DFT results

| crystal | theory | computed bandgap [eV] |
|---|---|---|
| pseudo-scheelite caesium perrhenate | HSE06 | 6.0 |